formula; system; functional; remark; defect transition level (-1/-2) above E_V of Si0.75Ge0.25 [eV]
a Si vacancy near the interface of SiO2 on Si0.75Ge0.25(110) strained to Si; 0.8 Å into the Si0.75Ge0.25 from interface 1, at a site bonded to 1 O + 3 Si; TASK; "one site in one model; one charge is only metastable; includes a wider rearrangement of the stack; the same calculation in HSE06 missed its lab check"; 1.11